Computed values

[GGA-PBEsol] MnHg5Se2Te4 (space group P3m1, trigonal) (remark: not the ground state): atomic volume = 31.8 Å³ per atom
[HSE] LuSbO2 (space group C2/m, monoclinic): atomic volume = 16.8 Å³ per atom
[DFT-LDA] SnPb4Se5 (space group R-3m, rhombohedral): atomic volume = 26.8 Å³ per atom
[PET-OMAD-S (machine-learned potential)] ZnMg3Te4 (space group P-43m, cubic), +3% biaxial strain in the (111) plane: atomic volume = 33.1 Å³ per atom
[HSE06+D3(BJ)] As4SeS3Cl4 (space group Cm): atomic volume = 23.8 Å³ per atom
[GGA-PBEsol] Sr4SeTe3 (space group Cmmm): atomic volume = 34.6 Å³ per atom
[DFT-LDA] ScBrI2 (space group Cm, monoclinic): atomic volume = 38.7 Å³ per atom
[GGA-PBEsol] Sc2NbSi2 (space group P4/mbm): atomic volume = 17.4 Å³ per atom